First-principles data

We ran r2SCAN meta-GGA on cubic NiAl (nickel monoaluminide) [No. 221] (constant hydrostatic P = 4 GPa, tension ∥ [100], other σij relaxed, σ and ε referenced to the state under P alone) and found that its bond length d of the most stretched Ni–Ni pair at a tensile strain of 0% is 2.840 Å, its bond length d of the most stretched Ni–Ni pair at a tensile strain of 1% is 2.869 Å, its bond length d of the most stretched Ni–Ni pair at a tensile strain of 2.5% is 2.911 Å, its bond length d of the most stretched Ni–Ni pair at a tensile strain of 5% is 2.982 Å, its bond length d of the most stretched Ni–Ni pair at a tensile strain of 7.5% is 3.053 Å and its bond length d of the most stretched Ni–Ni pair at a tensile strain of 10% is 3.124 Å.